First-principles data

r2SCAN run on Zr at the Σ19 (331)[1-10] symmetric tilt grain boundary in fcc Cu, substituting for Cu on the boundary plane, one solute atom per 1.11 nm² (remark: this method missed its lab check) finished: segregation energy relative to a substitutional site in bulk Cu (negative = favorable segregation) = -0.77 eV